Simulation summary

At the ωB97X-D3(BJ) level, gaseous AsH(NEt2)2⁺ (doublet, cation of: bis(diethylamino)arsine) shows a lowest Hirshfeld spin population on one diethylamido ligand of 0.01 and a highest Hirshfeld spin population on one diethylamido ligand of 0.87.